DFT results

When AuSnSb (P213) is calculated with PET-OMat-S (machine-learned potential), the G_Hill is 15.58 GPa, the E_Hill is 43.62 GPa, the C11 is 95.62 GPa, the C12 is 60.71 GPa, the C44 is 14.45 GPa and the Poisson's ratio (Hill) is 0.400.
We ran PET-OMat-S (machine-learned potential) on Nb2Au12ZnNi (I4/mmm, No. 139) and found that its G_Hill is 19.23 GPa, its E_Hill is 55.18 GPa, its highest phonon frequency at q = 0 for the cell used in the calculation is 150.8 cm-1, its Poisson's ratio (Hill) is 0.435, its aggregate compressional wave velocity VP is 3.238 km/s and its S-wave velocity of the polycrystalline material is 1.098 km/s.
When CaInN (P4/nmm, No. 129) is calculated with PET-OMat-S (machine-learned potential), the G_Hill is 44.75 GPa, the E_Hill is 110.3 GPa, the C11 is 114.2 GPa, the C12 is 39.42 GPa, the C13 is 31.61 GPa and the C33 is 200.1 GPa.
We ran MACE-MPA-0 (machine-learned potential) on FeCo4Pd6Cu (Pmm2, No. 25) and found that its G_Hill is 78.92 GPa, its E_Hill is 205.5 GPa, its highest phonon frequency at q = 0 for the cell used in the calculation is 235.2 cm-1, its Poisson's ratio (Hill) is 0.302, its aggregate compressional wave velocity VP is 5.247 km/s and its S-wave velocity of the polycrystalline material is 2.795 km/s.